Simulation summary

Task: estimate the rev-vdW-DF2 result for the band of the O-H stretch of OH bonded to Hf (the 2nd highest in wavenumber of 3 such; one mode per cell) at the reacting site before the step Hf-O-H* + Ti(OMe)4 → Hf-O-Ti(OMe)3* + MeOH (earlier: HfCl4 binds at O-H and loses Cl as HCl, then H2O replaces the grafted group's Cl with OH, releasing HCl (three times)) on SiO2(101) (α-cristobalite, 4.9 single silanols/nm²) (in-plane cell area of 1.6 nm²) (remark: not checked against measurements).
Answer: out-of-plane IR intensity per cell 0.9 km/mol